Relaxed structures from a DFT study of these cases:
- a Si dangling bond (backed by three Si) with added SH near the interface of HfO2 on Si(001)
- a Si dangling bond (backed by three Si) near the interface of HfO2 on Si(001)

They can include metastable forms and reference structures, such as a clean host or a free molecule. Learned potentials proposed many of the starting structures, and made any amorphous part.

A periodic cell (H4Hf39O90SSi104), relaxed in HSE06:
238
Lattice="10.8885 0 0 0 10.8885 0 -0.3885 -0.5417 31.6355" pbc="T T T"
O 6.652 9.781 0.053
O 1.411 9.47 0.15
O 1.223 4.228 0.311
Si 7.704 8.511 0.405
Si 0.195 10.538 0.401
Si 5.538 0.028 0.518
Si 2.415 3.127 0.56
Si 0.002 5.267 0.642
Si 2.476 8.348 0.695
Si 5.921 5.013 0.758
Si 7.591 3.272 0.953
Si 1.251 1.387 1.703
Si 9.402 9.539 1.746
Si 4.035 4.147 1.922
Si 1.201 6.842 1.938
Si 6.744 6.891 1.892
Si 4.022 9.64 1.87
Si 6.652 1.441 2.023
Si 9.409 4.17 2.072
Si 8.116 0.037 3.201
Si 2.604 0.099 3.186
Si 10.799 2.681 3.216
Si 2.642 5.515 3.249
Si 5.33 8.218 3.23
Si 10.704 8.214 3.231
Si 5.262 2.759 3.358
Si 8.088 5.605 3.355
Si 1.222 9.597 4.541
Si 9.43 1.379 4.609
Si 1.271 4.097 4.56
Si 6.677 4.167 4.621
Si 3.959 6.881 4.618
Si 6.721 9.574 4.564
Si 3.913 1.389 4.663
Si 9.441 6.902 4.706
Si 5.334 0.02 5.94
Si 8.046 2.761 5.937
Si 2.568 8.229 5.934
Si 10.768 0.025 5.966
Si 2.579 2.769 5.993
Si 5.305 5.505 5.981
Si 10.807 5.463 5.95
Si 8.036 8.245 5.995
Si 1.217 1.397 7.324
Si 6.679 1.394 7.31
Si 3.951 4.127 7.343
Si 9.416 4.114 7.292
Si 1.248 6.837 7.326
Si 6.677 6.863 7.324
Si 3.955 9.557 7.293
Si 9.401 9.577 7.352
Si 2.593 0.027 8.642
Si 8.049 5.479 8.635
Si 8.025 0.037 8.7
Si 5.314 2.743 8.679
Si 10.748 2.755 8.672
Si 2.591 5.477 8.71
Si 5.29 8.194 8.671
Si 10.748 8.181 8.683
Si 3.923 1.373 10.025
Si 9.396 1.406 10.037
Si 6.695 4.13 9.996
Si 9.387 6.806 10.04
Si 6.634 9.547 10.041
Si 1.247 9.55 10.006
Si 1.213 4.096 10.055
Si 3.969 6.827 10.059
Si -0.106 0.033 11.352
Si 5.254 0.013 11.397
Si 2.569 2.716 11.408
Si 8.044 2.793 11.365
Si 5.33 5.434 11.393
Si 10.743 5.451 11.42
Si 7.966 8.128 11.372
Si 2.586 8.191 11.382
Si 6.608 1.47 12.644
Si 9.373 9.531 12.594
Si 3.962 4.064 12.741
Si 1.265 6.801 12.738
Si 1.217 1.361 12.804
Si 9.384 4.1 12.808
Si 6.646 6.762 12.818
Si 3.905 9.526 12.793
Si 7.996 0.067 13.82
Si 10.701 8.174 13.956
Si 2.656 5.431 14.107
Si 5.226 8.11 14.138
Si 2.564 0 14.196
Si 5.297 2.729 14.152
Si -0.116 2.756 14.171
Si 8.005 5.395 14.222
Si 6.684 9.608 15.158
Si 9.245 1.353 15.3
Si 9.483 6.792 15.412
Si 1.134 9.441 15.416
Si 1.32 4.1 15.527
Si 3.989 1.323 15.567
Si 6.606 4.056 15.643
Si 3.93 6.749 15.631
Si 8.117 8.359 16.431
Si 10.347 -0.257 16.534
Si 1.984 7.633 16.642
Si 0.34 5.874 16.718
Si 5.559 -0.015 16.768
Si 7.684 2.301 16.799
Si 2.924 2.963 16.894
Si 5.125 5.241 17.119
O 9.193 9.513 17.178
O 6.659 1.097 17.318
O 7.005 7.695 17.367
O 3.994 4.074 17.52
O 10.62 0.438 18.005
H 8.404 2.816 17.988
H 2.174 8.076 18.04
O 5.001 9.896 17.995
O -0.042 5.412 18.222
O 2.408 2.247 18.272
O 5.67 5.841 18.554
Hf 5.96 7.956 19.067
Hf 9.267 10.207 19.254
Hf 1.033 1.386 19.471
O 7.709 8.993 19.452
O 1.679 10.272 19.519
O 3.851 7.817 19.591
Hf 3.651 9.938 19.706
O 10.605 2.824 19.819
O 5.968 3.231 19.762
O 8.526 6.145 19.823
O 8.097 0.826 19.912
Hf 10.067 4.824 19.944
O 4.497 0.942 20.099
O 10.139 8.704 20.21
Hf 4.088 3.079 20.312
O 2.535 4.426 20.493
Hf 6.8 4.935 20.484
O 5.422 9.498 20.634
O 10.503 0.343 20.747
O 8.487 3.745 20.671
Hf 6.354 0.477 20.912
O 6.503 7.158 20.875
O 2.178 1.901 21.075
Hf 3.225 6.45 21.076
Hf 8.45 7.809 21.142
O 4.814 4.997 21.17
Hf 9.174 1.963 21.374
O 0.356 5.223 21.481
Hf 0.838 9.52 21.453
O 1.468 7.574 21.557
O 2.907 10.037 21.635
O 7.532 9.85 21.915
O 7.229 1.834 22.171
Hf 1.589 3.707 22.25
O 4.325 2.666 22.327
O 9.103 6.256 22.369
O 4.228 7.481 22.353
O 6.891 4.82 22.546
O -0.257 2.758 22.559
O 10.062 8.633 22.707
Hf 5.626 8.748 22.672
O 5.323 0.098 22.786
Hf 3.302 0.775 22.784
O 2.998 5.242 22.927
Hf 0.123 6.677 22.989
O 9.234 0.677 23.27
Hf 5.021 4.432 23.32
O 7.448 7.944 23.302
O 0.924 10.449 23.301
O 2.022 2.13 23.61
Hf 8.629 9.699 23.687
O 0.805 4.952 24.01
Hf 7.803 5.975 23.997
Hf 0.187 1.377 24.07
Hf 6.721 1.488 24.115
O 1.575 7.601 24.322
O 3.185 10.445 24.438
O 5.67 6.016 24.453
O 6.206 3.296 24.66
O 5.066 8.603 24.681
O 9.89 6.615 24.802
Hf 2.589 5.851 24.924
O 6.816 -0.361 24.958
O 3.69 4.124 25.099
O 8.555 4.432 25.124
O 4.816 1.349 25.212
Hf 1.554 9.462 25.23
O 0.236 2.784 25.508
O 8.193 1.633 25.586
O 9.003 9.503 25.614
Hf 10.477 4.704 25.74
O 0.685 0.322 25.779
Hf 4.739 10.291 25.783
O 7.583 6.941 25.878
Hf 5.612 7.223 26.13
O 3.592 6.753 26.45
Hf 4.365 2.866 26.491
O 1.364 5.535 26.486
Hf 7.622 3.374 26.644
Hf 9.366 7.658 26.572
O 3.034 9.351 26.689
O 0.318 8.581 26.774
Hf 7.87 -0.105 26.918
O 5.749 4.335 26.892
O 6.127 9.136 27.005
Hf 0.356 1.768 27.328
O 2.435 2.684 27.339
O 9.641 3.314 27.282
O 6.613 1.717 27.414
O 9.861 5.891 27.468
O 4.317 0.404 27.776
O 9.687 0.422 27.756
Hf 2.159 6.587 28.066
O 5.982 6.814 28.182
O 8.796 8.794 28.165
O 1.309 0.165 28.492
O 7.706 4.349 28.591
Hf -0.228 9.704 28.65
Hf 3.011 9.877 28.602
O 4.64 2.984 28.754
O 3.541 5.33 28.777
O 6.97 -0.299 28.892
Hf 5.736 4.929 28.861
Hf 9.931 4.514 28.99
O 1.626 8.395 28.958
Hf 5.583 1.179 29.149
O 0.409 2.909 29.054
Hf 2.389 3.597 29.143
O 1.052 5.295 29.122
Hf 6.451 8.601 29.109
O 4.509 8.846 29.381
S 7.816 2.142 30.542
O 7.515 7.509 30.509
O 10.162 10.228 30.523
O 2.688 2.431 30.728
O 4.747 0.329 30.814
O 5.467 4.797 30.818
H 8.272 0.913 30.855
O 9.736 5.072 30.903
H 2.729 7.114 31.18

A periodic cell (H4Hf39O90SSi104), relaxed in HSE06:
238
Lattice="10.8885 0 0 0 10.8885 0 -0.3885 -0.5417 31.6355" pbc="T T T"
O 6.603 9.702 0.061
O 1.413 9.44 0.161
O 1.221 4.197 0.319
Si 7.692 8.465 0.417
Si 0.203 10.518 0.414
Si 5.507 10.857 0.529
Si 2.419 3.105 0.575
Si 0.005 5.242 0.656
Si 2.471 8.314 0.711
Si 5.931 4.98 0.756
Si 7.593 3.241 1
Si 1.256 1.362 1.716
Si 9.395 9.514 1.741
Si 4.038 4.128 1.928
Si 6.742 6.853 1.904
Si 4.009 9.601 1.898
Si 6.633 1.398 2.023
Si 1.198 6.813 1.953
Si 9.413 4.15 2.097
Si 8.108 0.008 3.2
Si 2.598 0.073 3.202
Si 10.803 2.656 3.228
Si 5.33 8.183 3.243
Si 10.696 8.192 3.233
Si 2.645 5.49 3.258
Si 5.256 2.729 3.36
Si 8.088 5.581 3.372
Si 1.213 9.572 4.546
Si 9.424 1.352 4.607
Si 1.274 4.073 4.567
Si 6.673 4.137 4.623
Si 3.958 6.854 4.628
Si 6.72 9.547 4.568
Si 3.909 1.367 4.672
Si 9.438 6.885 4.714
Si 5.334 -0.003 5.94
Si 8.044 2.736 5.937
Si 10.807 5.442 5.95
Si 2.564 8.207 5.936
Si 10.761 0.002 5.967
Si 2.578 2.747 6
Si 5.304 5.476 5.984
Si 8.034 8.225 6.001
Si 1.212 1.376 7.322
Si 6.678 1.371 7.308
Si 3.95 4.104 7.347
Si 9.413 4.093 7.287
Si 1.246 6.816 7.326
Si 6.674 6.84 7.321
Si 3.953 9.537 7.289
Si 9.397 9.558 7.356
Si 2.592 0.008 8.635
Si 8.05 5.46 8.629
Si 8.022 0.018 8.699
Si 5.314 2.721 8.678
Si 10.744 2.736 8.666
Si 2.59 5.458 8.707
Si 5.288 8.173 8.663
Si 10.747 8.162 8.681
Si 3.92 1.353 10.019
Si 9.393 1.39 10.031
Si 1.209 4.078 10.046
Si 6.695 4.113 9.988
Si 9.385 6.786 10.034
Si 1.247 9.534 9.998
Si 6.631 9.527 10.033
Si 3.966 6.812 10.052
Si -0.106 0.018 11.34
Si 5.25 -0.01 11.387
Si 2.565 2.7 11.396
Si 8.043 2.779 11.356
Si 5.331 5.421 11.38
Si 10.744 5.434 11.411
Si 7.966 8.112 11.362
Si 2.586 8.177 11.372
Si 6.602 1.452 12.625
Si 9.374 9.517 12.58
Si 3.958 4.053 12.719
Si 1.263 6.791 12.724
Si 1.214 1.346 12.791
Si 9.386 4.083 12.797
Si 6.645 6.75 12.805
Si 3.902 9.508 12.789
Si 7.999 0.059 13.797
Si 10.701 8.162 13.945
Si 5.284 2.711 14.123
Si 2.66 5.426 14.085
Si 5.23 8.096 14.131
Si 2.555 -0.015 14.183
Si -0.113 2.741 14.162
Si 8.009 5.385 14.2
Si 6.689 9.606 15.136
Si 9.249 1.332 15.286
Si 9.481 6.781 15.396
Si 1.13 9.428 15.409
Si 3.973 1.317 15.546
Si 1.324 4.103 15.502
Si 6.604 4.034 15.593
Si 3.934 6.731 15.621
Si 8.113 8.348 16.412
Si 10.331 10.604 16.53
Si 1.99 7.623 16.63
Si 5.551 -0.01 16.73
Si 0.344 5.873 16.698
Si 7.683 2.294 16.764
Si 2.916 2.965 16.873
Si 5.143 5.205 17.083
O 9.182 9.49 17.173
O 6.639 1.11 17.296
O 6.981 7.665 17.312
O 4.028 4.026 17.534
O 4.991 9.9 17.94
O 10.592 0.422 17.993
H 8.379 2.829 17.958
H 2.176 8.057 18.031
O -0.024 5.416 18.201
O 2.356 2.308 18.26
O 5.731 5.755 18.509
Hf 5.964 7.985 19.017
Hf 9.231 10.215 19.269
Hf 0.996 1.386 19.433
O 7.711 8.971 19.398
O 1.661 10.281 19.509
O 3.89 7.862 19.552
Hf 3.66 9.973 19.678
O 10.573 2.823 19.764
O 8.571 6.135 19.833
O 8.08 0.865 19.861
O 4.331 1.028 19.942
Hf 10.101 4.838 19.936
O 5.962 3 20.007
Hf 3.949 3.136 20.224
O 10.101 8.728 20.272
Hf 6.811 4.93 20.428
O 2.476 4.528 20.486
O 8.494 3.758 20.625
O 5.465 9.678 20.59
O 10.484 0.362 20.737
O 6.509 7.104 20.718
Hf 6.247 0.819 20.762
O 2.091 1.955 21.048
O 4.802 5.029 21.05
Hf 3.317 6.581 21.115
Hf 8.373 7.823 21.134
Hf 9.195 1.986 21.347
Hf 0.838 9.555 21.442
O 0.325 5.263 21.515
O 1.499 7.622 21.562
O 2.922 10.051 21.603
O 7.551 9.912 21.881
O 7.287 1.908 22.149
O 4.076 2.83 22.252
Hf 1.628 3.792 22.265
O 4.392 7.643 22.297
O 9.113 6.339 22.398
O -0.245 2.808 22.53
O 6.88 4.933 22.474
O 5.222 0.411 22.628
Hf 3.177 0.841 22.72
Hf 5.661 9.076 22.741
O 10.148 8.718 22.809
O 3.029 5.397 22.923
Hf 0.133 6.745 22.981
O 1.046 -0.283 23.238
Hf 5.016 4.495 23.23
O 7.396 7.963 23.218
O 9.243 0.726 23.304
O 2.008 2.229 23.644
Hf 8.591 9.747 23.672
Hf 6.723 1.482 24.047
O 0.837 5.019 24.03
Hf 7.8 6.01 23.989
Hf 0.182 1.455 24.055
O 1.605 7.684 24.331
O 6.09 3.284 24.425
O 3.255 -0.297 24.458
O 5.684 5.995 24.484
O 6.643 10.352 24.468
O 4.936 8.566 24.73
O 9.901 6.636 24.815
Hf 2.597 5.938 24.928
O 3.65 4.183 25.083
O 8.527 4.425 25.152
Hf 1.603 9.547 25.211
O 5.027 1.352 25.471
O 0.212 2.832 25.515
O 8.027 1.511 25.633
Hf 10.472 4.767 25.741
O 8.849 9.57 25.653
O 0.678 0.373 25.761
O 7.602 7.006 25.84
Hf 4.767 10.276 25.835
Hf 5.625 7.238 26.095
Hf 4.301 2.936 26.446
O 1.37 5.596 26.505
O 3.614 6.768 26.495
Hf 9.376 7.731 26.546
Hf 7.692 3.301 26.718
O 0.302 8.689 26.71
O 3.03 9.412 26.704
O 5.826 4.207 26.873
O 6.185 9.177 27.005
Hf 7.958 -0.132 27.175
Hf 0.398 1.799 27.33
O 2.42 2.677 27.346
O 9.678 3.335 27.306
O 9.862 5.945 27.48
O 9.751 0.453 27.84
O 6.932 1.674 27.752
O 4.41 0.329 27.868
Hf 2.215 6.586 28.088
O 6.014 6.761 28.142
O 8.853 8.854 28.183
O 1.365 0.177 28.51
O 7.747 4.353 28.621
Hf 3.053 9.886 28.645
O 4.654 2.945 28.729
Hf -0.145 9.692 28.677
O 3.582 5.283 28.764
Hf 5.767 4.883 28.85
O 1.609 8.401 28.937
Hf 9.961 4.556 28.998
O 6.949 -0.412 29.06
O 0.429 2.926 29.07
O 1.094 5.302 29.148
Hf 5.621 1.171 29.225
Hf 2.402 3.586 29.168
Hf 6.394 8.522 29.151
O 4.444 8.672 29.369
O 7.495 7.451 30.52
O 10.195 10.229 30.536
S 7.843 2.128 30.615
O 2.711 2.422 30.748
O 4.678 0.228 30.81
O 5.498 4.745 30.806
H 8.306 0.9 30.92
O 9.754 5.076 30.916
H 2.726 7.086 31.193
